Computed values

According to r2SCAN meta-GGA, an In atom (bonded to 5 O; to 6 O without the defect; 3.89 Å from the defect) at interstitial H (charge -1; as H on metal; nearest metals Ga at 1.6 Å, In at 2.0 Å, Ga at 2.9 Å, Ga at 3.1 Å and Ga at 3.1 Å) in a-InGaZnO4 at a low density of 5.24 g/cm³ (remark: such values missed their lab check, which had only other elements; a learned potential made the glass; usually not the lowest form at this charge) has a quadrupole coupling constant C_Q of ¹¹⁵In of -255 MHz and a η (EFG) of 0.60.